Calculated properties

## tetragonal SmTeF in P4/nmm
PBEsol results
formation energy: -2.49 eV per atom

## Hg8SeTe7 in Pmm2
Stillinger-Weber (force field) results
shear modulus (Hill average): 14.81 GPa
Young's modulus (Hill average): 39.88 GPa
Poisson's ratio (Hill average): 0.347
longitudinal speed of sound in a polycrystal: 2.788 km/s
transverse speed of sound in a polycrystal: 1.351 km/s
elastic Debye temperature: 141.0 K

## CaPb2S3 in P-3m1, on the lattice of CaSn2S3
OFR2 results
theoretical band gap: 1.11 eV

## InAl5P2As4 in P3m1, -1.5% biaxial strain in the (0001) plane
PBEsol results
onset of strong absorption (10 per μm): 2.535 eV
reflectance at 589 nm: 33.57 %
refractive index at 589 nm: 3.751
extinction coefficient at 589 nm: 0.113
refractive index at 193 nm: 1.220
extinction coefficient at 193 nm: 2.663

## cubic MnPtNiSn in F-43m, external pressure of 4 GPa
r2SCAN results
magnetic moment: 1.08 μB per atom

## MgBeSi2As4 in I-4, -3% biaxial strain in the (001) plane
LAK results
electron effective mass: 0.35 electron masses

## Li2MgI4 in Cmmm
PBEsol results
volume: 29.5 Å³ per atom

## hexagonal WHfS4 in P-6m2
HSE06+D3(BJ) results
density of states within about 0.2 eV of the Fermi level: 0.133 states/eV per atom

## spinel CuCr2Se4, [111] axis strained by -2.25%, remaining dimensions unchanged
PBEsol results
mean distance to the nearest neighbour: 2.362 Å
shortest distance from Cr to its first shell of neighbours: 2.466 Å
longest distance from Cr to its first shell of neighbours: 2.470 Å

## Cu3Au-type Pt3Sn
PBEsol results
reflectance at 589 nm: 62.38 %
refractive index at 589 nm: 4.657
extinction coefficient at 589 nm: 4.184
extinction coefficient at 193 nm: 2.135

## cubic CTe2 in Pa-3
GW (G₀W₀@PBEsol) results
theoretical band gap: 2.27 eV

## A15 Cr3Rh
r2SCAN results
lattice constant a: 4.593 Å
density: 8.873 g/cm³
mean distance to the nearest neighbour: 2.364 Å
shortest distance from Rh to its first shell of neighbours: 2.568 Å
longest distance from Rh to its first shell of neighbours: 2.568 Å
lab value: a = 4.673 Å (A15)

## Zr4Ag3Au5 in I4mm
r2SCAN results
formation energy: -0.33 eV per atom

## triclinic Hg4Zn4SeSTe6 in P1, +1.2% (001) biaxial strain
r2SCAN results
volume: 30.4 Å³ per atom

## Ga2Se2Te in R3m
r2SCAN+rVV10 results
density of states within about 0.2 eV of the Fermi level: 0.252 states/eV per atom

## tetragonal HfTiIr2Co2Ga2 in P-4m2
r2SCAN results
density of states within about 0.2 eV of the Fermi level: 0.279 states/eV per atom
spin polarisation near the Fermi level: 90.52 %
largest spin moment on one atom: 1.294 μB
orbital moment of the most magnetic element: 0.019 μB

## orthorhombic Cs3RbOI2 in Immm
DSH results
theoretical smallest direct gap: 3.827 eV

## Y3GaO6 in Cmc21
HSE06 results
volume: 13.2 Å³ per atom

## rhombohedral As2S2Se in R3m
r2SCAN+D3(BJ) results
theoretical smallest direct gap: 0.879 eV

## tetragonal Pt3AuZn4 in P4/mmm, [100] axis strained by +1.5%, remaining dimensions unchanged
r2SCAN results
density of states within about 0.2 eV of the Fermi level: 0.229 states/eV per atom
energy relative to the unstrained cell: 2.478 meV/atom
uniaxial stress, positive in tension: 3.642 GPa

## orthorhombic ordered Cd0.5Zn0.5S in Amm2
r2SCAN results
theoretical smallest direct gap: 1.144 eV

## trigonal Ho2CN2O2 in P-3m1
MACE-MPA-0 (machine-learned potential) results
volume: 13.9 Å³ per atom

## Ga2Al2As3Sb in R3m
MS-B86bl results
formation energy: -0.33 eV per atom

## trigonal Mg4S2SeTe in P3m1
PBEsol results
formation energy: -1.18 eV per atom